Calculated properties

crystal	space group	system	functional	remark	formation energy [eV atom⁻¹]
SrInPb	Pnma	-	MACE-MPA-0 (machine-learned potential)	-	-0.41
WSSe	P-6m2	ordered, space group P-6m2, 7% unlike pairs	optB88-vdW	doubtful: it includes the strain energy of another functional's geometry	-0.74